When the (11-20) surface of magnesium cadmium selenide (MgCd4Se5) in R3m (4.4 Å film) is calculated with PET-OMat-S (machine-learned potential), the γ_surf is 0.24 J m⁻².

We ran MACE-MPA-0 (machine-learned potential) on the (100) surface of YCuCoP2 in I-4m2 (3.9 Å film) and found that its γ_surf is 1.19 J m⁻².

When the (010) surface of hafnium molybdenum arsenide (HfMoAs4) in Cm (6.7 Å film) is calculated with DFT-r2SCAN (remark: doubtful: it includes the strain energy of another functional's geometry), the γ_surf is 1.53 J m⁻².

When the (11-20) surface of MgSnN2 in R3m (10.1 Å film) is calculated with DFT-r2SCAN (remark: doubtful: it includes the strain energy of another functional's geometry), the γ_surf is 1.54 J m⁻².

When the (100) surface of Nb-Mo compound NbMo in Cmmm (8.1 Å film) is calculated with DFT-PBEsol (remark: doubtful: it includes the strain energy of another functional's geometry), the γ_surf is 3.27 J m⁻².

We ran DFT-PBEsol on the phenacite-type germanium(IV) nitride(0001) surface (6.2 Å film) (remark: doubtful: it includes the strain energy of another functional's geometry) and found that its γ_surf is 2.02 J m⁻².

When the bcc tungsten(111) surface (6.4 Å film) is calculated with optB86b-vdW (remark: doubtful: it includes the strain energy of another functional's geometry), the γ_surf is 4.08 J m⁻². When W (Im-3m) is measured, the mean surface energy is 2.9 J/m² (crystal-vapour).

When the (100) surface of Mn-Fe-Co compound MnFeCo in I4mm (4.2 Å film) is calculated with DFT-r2SCAN (remark: doubtful: it includes the strain energy of another functional's geometry), the γ_surf is 2.25 J m⁻².